First-principles data

Crystal; Space group; System; Method; Remark; Result
TaWSi; Pnma; neutral W vacancy, 24-atom cell; LDA; -; density of states within about 0.4 eV of the Fermi level 0.499 states/eV per atom
URhAl; P-62m; Ag substituting for Rh (next to 6 Al and 3 U), 1 in 9; PBEsol; -; "density of states within about 0.4 eV of the Fermi level 1.731 states/eV per atom; spin polarisation near the Fermi level 55.07 %; net spin moment of the cell 16.43 μB; largest spin moment on one atom 1.690 μB"
Ag2 Cu5 Ni1; R3m; Li_Cu (site 2 of 5), with 20% lithium; N12; -; "density of states within about 0.4 eV of the Fermi level 0.442 states/eV per atom; net spin moment of the cell 0.002 μB; largest spin moment on one atom 0.002 μB"
Bi1 Pd1 Se1; P2_13; -; MGGAC; -; density of states within about 0.4 eV of the Fermi level 0.383 states/eV per atom
Ni4 Si4 Ta1 Zr1; Cmmm; -; HISS; -; "density of states within about 0.4 eV of the Fermi level 0.323 states/eV per atom; energy of mixing from TaNi2Si2 and ZrNi2Si2 in the I4/mmm structure 10.77 meV/atom"
Ge7 Sn1; C2/m; neutral Ge_Sn, supercell of 32 atoms; HSE06; -; density of states within about 0.4 eV of the Fermi level 0.021 states/eV per atom
HfPd5Al; P4/mmm; Au substituting for Pd (12-fold site), 1 in 20; r²SCAN; -; density of states within about 0.4 eV of the Fermi level 0.158 states/eV per atom
Y2SbTe; P4/mmm; Bi substituting for Sb, 1 in 8; rVV10; doubtful; density of states within about 0.4 eV of the Fermi level 0.386 states/eV per atom
Mo1 Se4 Ta1; Pmma; P_Se (next to 2 Mo and 1 Ta), 1-in-16 replacement; BEEF-vdW; -; density of states within about 0.4 eV of the Fermi level 0.561 states/eV per atom
Au1 Co1 Sn6; R-3; Ag_Au, 1-in-4 replacement; r²SCAN; -; density of states within about 0.4 eV of the Fermi level 0.483 states/eV per atom
Al3 Au1 Sc2; R-3m; Pd_Au, 1-in-8 replacement; r2SCAN+SOC; -; density of states within about 0.4 eV of the Fermi level 0.652 states/eV per atom
C1 Ge3 Si4; P-4m2; neutral V_Ge (site 1 of 2), supercell of 64 atoms; PBEsol; -; density of states within about 0.4 eV of the Fermi level 0.128 states/eV per atom